Computed values

C14 Laves phase Au2K [P6_3/mmc, hexagonal] by PW91 → density of states N(E) averaged over approximately EF ± 0.4 eV 0.249 states/eV per atom